Formula	Symmetry	Functional	Mean electron effective mass [m_e]
Pb2UCl8	C2/m	r2SCAN+rVV10	14.00
Cl₈Fe₂Os	P-1	r2SCAN+U+rVV10	25.00
Cs₆I₅	C2/m	r2SCAN+rVV10	1.80
BaIO₆Pt	P312	r²SCAN	7.20
Cl₂FPu	R3m	r2SCAN+rVV10	45.00
Li₄NiO₆Sb	C2	r2SCAN+U	7.00
Ba₆Cl₂P₃	C2/m	r2SCAN+rVV10	0.67
CrI₆NaRb₂	C2/m	r2SCAN+U+rVV10	3.20
FeMo2O8(O2)	P-1	r2SCAN+rVV10	18.00
BiMnO₃	Pnma	r2SCAN+U	1.30
Mn₂NbO₈Pa	P1	r2SCAN+U	3.50
O₆Rb₅U	C2/m	r²SCAN	27.00
BiF₇Fr₃	Cm	r²SCAN	6.20
Li2IrO3	P-1	r²SCAN	5.90
F₆K₂NaNi	I4/mmm	r2SCAN+U	4.50
KLiBiF6	P-31c	r²SCAN	9.10
Cl₈H₂KMn	P-1	r2SCAN+U+rVV10	3.40
Ba₅F₂N₄Nb	Amm2	r²SCAN	1.00
LaO₃V	P2₁/c	r2SCAN+U	12.00
Ba2CoSbO6	C2/m	r2SCAN+U	31.00
Ag₆CaF₁₂	P-1	r²SCAN	12.00
BiCsF₆Na	P-31c	r²SCAN	18.00
Ag₃C₂O₆	P-1	r2SCAN+rVV10	11.00
Cl₅CoFr₂	I4mm	r2SCAN+U+rVV10	3.80